Calculated properties

## Si(100)-(2×1), with one H on each dimer atom, band of the bend of SiH bonded to three Si (6 modes per cell) at the reacting site after the step Si-H* + SiCl4 → Si-SiCl3* + HCl, 1.2 nm² cell
r²SCAN+rVV10 results
remark: not checked against measurements; this method's intensities are noisy on Si and Ge, and weak ones by twofold or more; the product may have lower forms
absolute IR intensity A per cell (E-field perpendicular to the surface): 0.6 km/mol

## an interstitial H2 molecule in amorphous In-Ga-Zn oxide (In:Ga:Zn = 1:3:6)
r2SCAN meta-GGA results
remark: a learned potential made the glass; not checked against measurements
standard deviation σ over sites neighbouring voids of the smallest single-jump energy barrier for H2 to form a metal–hydrogen bond and an OH group in the 0 charge state: 0.28 eV
std. dev. among sites neighboring voids of the lowest single-hop Ea for H2 migration (charge 0): 0.37 eV